Simulation summary

Cd5STe3Se (Pm) by DFT-LDA (remark: doubtful: it includes the strain energy of another functional's geometry) → ΔE_mix vs. Cm Cd5STe4 and Cm Cd5SSe4 7.382 meV per atom